compound & symmetry & case & theory & remark & isotropic part of the ¹⁷O hyperfine tensor [MHz] & ¹⁷O anisotropic HFCC A_aniso (A∥ = A_iso + 2A_aniso) [MHz] & ¹⁷O CQ [MHz] & site spin magnetisation (Voronoi-cell integration) [electrons] \\
\hline
alpha-Al2O3 & R-3c & Ca on Al's site next to Ge on Al's site, charge -1, spin 1/2, about C3 symmetry, nucleus: O with 4 Al at 1.82 to 2.00 Å, 4.23 Å from the atom with the most spin, mean of 3 alike & DD-PBE0 on HSE06 geometries & this charge is never the stable one & -5.71 & -0.76 & 2.18 & 0.005 \\